{"compound": "Ba2GdBiO6", "space_group": "Fm-3m", "method": "r2SCAN", "remark": "the magnetic order is undecided", "largest atomic moment [μB]": 6.82, "magnetisation [T]": 0.00, "lead of parallel spins over the best other order [meV per magnetic atom]": 0.0}
{"compound": "NaBF4", "space_group": "C2221", "method": "PBE", "density [g/cm³]": 1.41, "energy above competing phases [meV/atom]": 27, "cohesive energy [eV/atom]": 4.92, "lab value": "NaBF4 (phase not stated): density 2.47 g/cm³ (298 K, orthorhombic crystals)"}
{"compound": "Al6Ba2S11", "space_group": "P1", "method": "HSEsol", "magnetic moment [μB/atom]": 0.0}
{"compound": "Li5Fe2N4", "space_group": "C2", "method": "r2SCAN", "volume [Å³/atom]": 9}